First-principles data

When the reaction 1.085 W(s) + O3(g) → 0.06383 W17O47(s) is calculated with optB88-vdW//rev-vdW-DF2 (remark: not checked against measurements), the electronic reaction energy is -11.06 eV, the reaction free energy with each gas at 1 bar (200 °C) is -10.06 eV, the reaction free energy with each gas at 1 bar (300 °C) is -9.86 eV and the reaction free energy with each gas at 1 bar (400 °C) is -9.67 eV. When a parallel-plate capacitor of wurtzite-type Al<sub>0.67</sub>Sc<sub>0.33</sub>N(0001) with both Mo(110) plates grounded (8 cation planes thick, ordered alloy with zigzag chains of the rarer cation, bcc Mo strained to fit the film, abrupt single-domain model, polarized from bottom to top, with one N vacancy in the layer of cation plane 2 from the bottom, one per 83 Å², neutral cell, planes counted from the interface that the polarization points away from) is calculated with r²SCAN+rVV10 (remark: not checked against measurements), the density of states at the Fermi level in cation plane 1 is 0.044 per eV per cation, the density of states at the Fermi level in cation plane 2 is 0.0074 per eV per cation, the density of states at the Fermi level in cation plane 3 is 0.00087 per eV per cation, the density of states at the Fermi level in cation plane 4 is 0.00014 per eV per cation, the density of states at the Fermi level in cation plane 5 is 0.00028 per eV per cation and the density of states at the Fermi level in cation plane 6 is 0.0013 per eV per cation. We ran rev-vdW-DF2 on the reaction Ir(CH2CHCH2)3* → Ir(CH2CHCH2)2(CH2CCH2)* + H* on Ir(111) precovered with 1.9 CH2CHCH2 per nm² (1.61 nm² cell) (remark: this method missed its lab check on clean surfaces' barriers; any barrier to entering the layer is left out) and found that its energy of the transition state relative to the gas-phase reactant is -0.68 eV. When gaseous CoEt(CO)4 (name: tetracarbonyl(ethyl)cobalt) is calculated with ωB97X-D3(BJ), the Hirshfeld charge on the Co atom is -0.04 e, the Hirshfeld charge on the ethyl ligand is -0.07 e, the least positive Hirshfeld charge on one carbonyl ligand is 0.02 e and the most positive Hirshfeld charge on one carbonyl ligand is 0.05 e.